First-principles data

RPBE gives ScTaSbP (P63mc) (remark: doubtful: it includes the strain energy of another functional's geometry) an E_rel (reference: P6̄m2 ordering, 30% unlike pairs) of -43.67 meV/atom.
PBEsol gives Al₂CoTa (Fmmm) (-1.6% axial strain in the [010] direction) an average volume per atom of 14.2 Å³ per atom.